{"compound": "(100)-oriented Fe2PtPd surface", "space_group": "I4/mmm", "system": "film thickness 7.6 Å", "method": "PBEsol", "mean distance to the closest neighbouring atom [Å]": 2.591, "extent of the slab's atomic coordinates along the surface normal [Å]": 5.810, "minimum interatomic distance [Å]": 2.576}
{"compound": "Ti4Si3Ge", "space_group": "Fmmm", "system": "Sb at the Ge position (Sb_Ge), 1 out of 4", "method": "PBEsol", "energy of substitution [eV]": 0.97}
{"compound": "(100)-oriented IrCoGeSi surface", "space_group": "P21", "system": "film thickness 4.6 Å", "method": "MACE-MPA-0 (machine-learned potential)", "γ_surf [J/m^2]": 1.21}
{"compound": "ε-indium monoselenide", "system": "I at the Se position (I_Se) (site 2 of 2), 1 out of 16", "method": "LDA", "remark": "doubtful: it includes the strain energy of another functional's geometry", "energy of substitution [eV]": 0.62}
{"compound": "Ga2PAs", "space_group": "Pmn21", "method": "PBEsol", "volume per atom [Å³/atom]": 21.3}
{"compound": "Ga3Te2Se", "system": "Sb at the Te position (Sb_Te) (site 4 of 4) in a sheet, 1 out of 12", "method": "PBEsol", "cell parameter a [Å]": 3.944, "b [Å]": 22.86, "vertical distance between the top and bottom atoms [Å]": 5.532, "average distance from the dopant site to its 3 nearest neighbors [Å]": 2.643, "relative variation of the area per atom [%]": -1.134}
{"compound": "TaNbN2", "space_group": "Imm2", "system": "(100) surface, 5.9 Å film", "method": "rev-vdW-DF2", "electronic density of states near the Fermi level (within about 0.2 eV) [states/eV per atom]": 0.630}
{"compound": "Ga4Se3S", "space_group": "Cm", "system": "ultrathin sheet, 4 monolayers", "method": "rVV10", "average electron effective mass [m_0]": 0.13}